orthorhombic MgZn₃O₄ in Pmn2₁ was studied in r2SCAN+rVV10, where its modulus of rigidity (G) equals 42 GPa and its Young modulus equals 116 GPa.
Within r²SCAN, the (001) tetragonal Sr₂ZnO₂Cl₂ surface in I4/mmm is found to have an E_vac − E_VBM (semilocal DFT) of 4.49 eV and a χ (semilocal DFT) of 2.14 eV.
Within r²SCAN, rhombohedral LaAcP₂ in R3̄m is found to have a density of 5.99 g/cc, a signed distance to the hull of all other phases (positive above) of 8 meV/atom and an atomization energy per atom of 5.34 eV/atom.
Within r2SCAN+rVV10, Mg4Zn4P12ON24 in P-43m is found to have an electron self-trapping energy of 0.77 eV and an electron polaron level below the CBM of 1.79 eV.
the (001) monoclinic InTh₅Te₄ surface in P2/m was studied in the study of adsorption in HSE06+D4 (starting from r2SCAN+rVV10's structures) (remark: on one of two sides that nearly tie), where its energy change on carbon adsorption using the HSE06 hybrid functional with Grimme's D4 dispersion equals 2.84 eV.
monoclinic Sc₅O₂ in C2/c was studied in r²SCAN, where its formation energy per atom equals -1.79 eV/atom.
Within r2SCAN+rVV10, Ca4P2O in I4/mmm is found to have a calculated band gap Eg of 1.58 eV.
orthorhombic Sm₂Pt₃Ge₅ in Ibam was studied in r²SCAN, where its V/N equals 18.9 Å^3/atom.
cubic NaCu₅V₂O₁₂ in Pn3̄ was studied in r²SCAN, where its modulus of rigidity (G) equals 78 GPa and its Young modulus equals 208 GPa.
Within r²SCAN, Zr5ZnSn3 in Pnma is found to have a V/N of 22.1 Å^3/atom.
the (010) orthorhombic Y₃Ni₂Sn₃ surface in Cmcm was studied in r²SCAN, where its H₂O adsorption energy (r2SCAN) equals -0.99 eV, its NH₃ adsorption energy (r2SCAN) equals -1.09 eV and its H₂O adsorption energy minus NH₃ adsorption energy with the r2SCAN meta-GGA functional equals 0.11 eV.
triclinic KBa₂Bi₅O₁₂ in P1 was studied in HSE06, where its calculated minimum vertical gap between the valence and conduction bands equals 1.86 eV.
rhombohedral Ca₃Pb₄S₇ in R3 was studied in HSE06, where its calculated minimum vertical gap between the valence and conduction bands equals 2.40 eV.
Within the study of adsorption in BEEF-vdW (on RPBE's structures), the (110) CsCl-type RuGa surface (slab: large) is found to have a standard deviation of the hydrogen adsorption energy over the BEEF-vdW ensemble of 0.08 eV.
Within HSE06, SrGeAs2 in I-42d (no spin) is found to have a V/N of 26.9 Å^3/atom.
In experiments on GaAs (F-43m), the formation enthalpy is -71 kJ/mol, or -0.368 eV/atom (298 K). SC16 GaAs was studied in r²SCAN, where its formation energy per atom equals -0.29 eV/atom.
In experiments on ThS (Fm-3m), the formation enthalpy is -399.6 kJ/mol (cubic, 298 K). Within r2SCAN+rVV10, ThS in Fm-3m is found to have a formation energy per atom of -2.08 eV/atom.
Within r2SCAN+U, monoclinic Ni₅MnO₆ in C2/m is found to have a density of 6.53 g/cc and a signed distance to the hull of all other phases (positive above) of 8 meV/atom.
orthorhombic RbHgF₃ in Pnma was studied in HSE06, where its calculated band gap Eg equals 2.61 eV.
Within r2SCAN+rVV10, trigonal Sr₆Ru₃O₁₄ in P3 is found to have a density of 5.04 g/cc, a signed distance to the hull of all other phases (positive above) of 111 meV/atom and an atomization energy per atom of 5.32 eV/atom.
Within r²SCAN, hexagonal YPtIn in P6̄2m is found to have a modulus of rigidity (G) of 35 GPa and a Young modulus of 95 GPa.
InGaTa4Te4 in C2/m was studied in r²SCAN, where its net magnetization equals 0.00 Bohr magnetons per atom.
hexagonal MnNb₃O₆ in P6₃22 was studied in r²SCAN, where its net magnetization equals 0.47 Bohr magnetons per atom.
rhombohedral LiAlNb₂Se₄Cl₃ in R3 was studied in optB86b-vdW, where its exfoliation energy per unit area equals 12.2 meV/Å^2.